{"compound": "KZn4P3", "space_group": "R-3m, #166", "system": "native Zn interstitial, defect formation energy minimized over growth conditions", "method": "r2SCAN with HSE06 band edges", "remark": "further charges may be stable", "E_f(q = +2, EF = E_VBM) [eV]": 0.65, "E_f(q = 0, EF = E_VBM) [eV]": 2.00}